compound & symmetry & method & average volume per atom [A^3/atom] \\
\hline
tetragonal Ba$_2$CdCl$_2$F$_4$ & #139 & r2SCAN+rVV10 & 19.3 \\